DFT results

- La3RhZn3Ge2 in P-62m: PET-MAD-S 1.6 (machine-learned potential) elastic constant C44 57.76 GPa, highest zone-centre vibration of the computed cell 169.9 cm⁻¹, Poisson's ratio (Hill average) 0.262, longitudinal speed of sound in a polycrystal 4.001 km/s, transverse speed of sound in a polycrystal 2.271 km/s, elastic Debye temperature 269.5 K
- MgHgZn₂Te₄ (magnesium mercury zinc telluride) in P3m1, neutral missing Te atom (V_{Te}) (next to 3 Hg and 1 Zn), periodic cell with 32 atoms: HSE calculated widest gap near the Fermi level 0.735 eV, calculated gap between filled and empty levels 0.735 eV